FeAl4 in I4/m by GGA-PBEsol -> density of electronic states g(E) within roughly 0.2 eV on either side of the Fermi level 0.527 states/eV per atom
RhSi2 in Fm-3m, on the lattice of RhGe2 by GGA-PBEsol -> density of electronic states g(E) within roughly 0.2 eV on either side of the Fermi level 0.374 states/eV per atom, mean Fermi velocity ⟨v_F⟩ 7.523 10⁵ m/s, arithmetic mean of the Voigt and Reuss shear moduli 23.39 GPa, Hill-averaged Young's modulus 64.82 GPa, elastic stiffness coefficient c11 113.2 GPa, elastic stiffness coefficient c12 84.81 GPa
TaZn7 in Fm-3m by HSE06 hybrid DFT -> density of electronic states g(E) within roughly 0.2 eV on either side of the Fermi level 0.175 states/eV per atom
Ta2GaCl6 in C2/m, -0.5% biaxial strain in the (001) plane by rev-vdW-DF2 -> density of electronic states g(E) within roughly 0.2 eV on either side of the Fermi level 0.180 states/eV per atom, strain energy 0.465 meV atom⁻¹, average in-plane normal stress (+ tensile, − compressive) -0.387 GPa
NbSn2Se2S4 in C2/m, -0.75% biaxial strain in the (001) plane by rVV10 -> density of electronic states g(E) within roughly 0.2 eV on either side of the Fermi level 0.311 states/eV per atom, strain energy 0.760 meV atom⁻¹, average in-plane normal stress (+ tensile, − compressive) -0.690 GPa
Cu3BiS4 in I-42m by DFT-LDA -> density of electronic states g(E) within roughly 0.2 eV on either side of the Fermi level 0.614 states/eV per atom
KTlInTiCl6 in R3, -1% biaxial strain in the (11-20) plane by GGA-PBEsol -> density of electronic states g(E) within roughly 0.2 eV on either side of the Fermi level 0.712 states/eV per atom, spin polarization around the Fermi energy 100 %, largest atomic spin magnetic moment 0.825 μ_B, strain energy 0.331 meV atom⁻¹, average in-plane normal stress (+ tensile, − compressive) -0.209 GPa
Co4Cu in I4/m by r2SCAN meta-GGA -> density of electronic states g(E) within roughly 0.2 eV on either side of the Fermi level 0.788 states/eV per atom, spin polarization around the Fermi energy -67.55 %, largest atomic spin magnetic moment 1.880 μ_B
BaSrCo2O6 in P4/mmm, started as P4/mmm by GGA-PBEsol -> density of electronic states g(E) within roughly 0.2 eV on either side of the Fermi level 0.697 states/eV per atom, spin polarization around the Fermi energy -75.28 %, largest atomic spin magnetic moment 1.882 μ_B
SrCaIrPtSn4 in Amm2, -1% biaxial strain in the (001) plane by r2SCAN meta-GGA -> density of electronic states g(E) within roughly 0.2 eV on either side of the Fermi level 0.370 states/eV per atom, strain energy 2.544 meV atom⁻¹, average in-plane normal stress (+ tensile, − compressive) -1.783 GPa
Si5C2Sn3 in Cm, +2% uniaxial strain along [010], other dimensions held by r2SCAN meta-GGA -> density of electronic states g(E) within roughly 0.2 eV on either side of the Fermi level 0.205 states/eV per atom
Ti4ZrSiN2 in P-6m2 by BEEF-vdW -> density of electronic states g(E) within roughly 0.2 eV on either side of the Fermi level 0.715 states/eV per atom
Ta6C3N in R3 by MS2 -> density of electronic states g(E) within roughly 0.2 eV on either side of the Fermi level 0.458 states/eV per atom
cubic SrTaO3, +1.5% biaxial strain in the (110) plane by HSE06 hybrid DFT -> density of electronic states g(E) within roughly 0.2 eV on either side of the Fermi level 0.191 states/eV per atom, strain energy 5.904 meV atom⁻¹, average in-plane normal stress (+ tensile, − compressive) 4.727 GPa
Al3N2As in I-4m2, -0.75% biaxial strain in the (001) plane by TM -> density of electronic states g(E) within roughly 0.2 eV on either side of the Fermi level 0.101 states/eV per atom, strain energy 0.434 meV atom⁻¹, average in-plane normal stress (+ tensile, − compressive) -0.486 GPa
NbBSe in R-3m by r2SCAN meta-GGA -> density of electronic states g(E) within roughly 0.2 eV on either side of the Fermi level 0.219 states/eV per atom
K2TaAlO6 in Fm-3m, -4.5% uniaxial strain along [001], other dimensions held by r2SCAN meta-GGA -> density of electronic states g(E) within roughly 0.2 eV on either side of the Fermi level 0.574 states/eV per atom, strain energy 27.06 meV atom⁻¹, σ (uniaxial, tension positive) -17.75 GPa
B20 PtAl in P213, -0.8% uniaxial strain along [001] by TASK -> density of electronic states g(E) within roughly 0.2 eV on either side of the Fermi level 0.165 states/eV per atom
PdAgBr6 in C2/m by TASK -> density of electronic states g(E) within roughly 0.2 eV on either side of the Fermi level 0.346 states/eV per atom
Ti2Ag3 in I4/mmm, at 10 GPa by r2SCAN meta-GGA -> density of electronic states g(E) within roughly 0.2 eV on either side of the Fermi level 0.586 states/eV per atom, spin polarization around the Fermi energy 0.07 %, largest atomic spin magnetic moment 0.857 μ_B
InAl2 in P-3m1 by r2SCAN meta-GGA -> density of electronic states g(E) within roughly 0.2 eV on either side of the Fermi level 0.406 states/eV per atom, mean Fermi velocity ⟨v_F⟩ 13.59 10⁵ m/s
ReIr3 in P6_3/mmc by LDA+SOC (remark: doubtful) -> density of electronic states g(E) within roughly 0.2 eV on either side of the Fermi level 0.824 states/eV per atom
Ni3Au4 in I4/mmm, +1.2% uniaxial strain along [100] by GGA-PBEsol -> density of electronic states g(E) within roughly 0.2 eV on either side of the Fermi level 0.954 states/eV per atom, spin polarization around the Fermi energy -39.02 %, largest atomic spin magnetic moment 0.470 μ_B, strain energy 0.119 meV atom⁻¹, σ (uniaxial, tension positive) 0.387 GPa
Zr2Nb2Ge3 in C2/m by DFT-LDA -> density of electronic states g(E) within roughly 0.2 eV on either side of the Fermi level 0.444 states/eV per atom